Calculated properties

TiLiNO (space group P6̄m2, #187)
functional: PBEsol
remark: doubtful
electron effective mass m*: 0.72 m₀

LiCNS (space group R3m, #160)
functional: LDA
electron effective mass m*: 1.14 m₀